Calculated properties

Formula & Symmetry & Theory & Elastic Debye temperature θ$_D$ [K] \\
\hline
F$_6$Li$_2$Te & P$\bar{3}$1m & DFT-PBEsol & 404.9 \\